Calculated properties

* OSG (SiCOH) with a Si-CH<sub>2</sub>-Si to Si-O-Si ratio of 1:3 (Si<sub>32</sub>C<sub>16</sub>O<sub>48</sub>H<sub>32</sub> cell), one HF molecule, most favorable site in one cell, center to nearest glass atom 2.44 Å before insertion, shortest contact after insertion 1.72 Å for H–O: r2SCAN+rVV10 (remark: not checked against measurements; the glass is a bond-switching model) solution energy (from the free gas, negative if bound) -0.59 eV, zero-point correction to the solution energy 0.07 eV